DFT results

MoAl3 (C2/m) was studied in r²SCAN, where its elastic constant C11 equals 307 GPa, its elastic constant C12 equals 108 GPa, its elastic constant C13 equals 45.1 GPa, its elastic constant C22 equals 250 GPa, its elastic constant C23 equals 90.1 GPa and its elastic constant C33 equals 289 GPa.
Within r²SCAN, monoclinic Sr2Au2In3 (#12) is found to have an elastic constant C44 of 27.5 GPa, an elastic constant C55 of 15.5 GPa, an elastic constant C66 of 25.0 GPa, an elastic constant C15 of 6.1 GPa, an elastic constant C25 of -3.2 GPa and an elastic constant C35 of 5.1 GPa.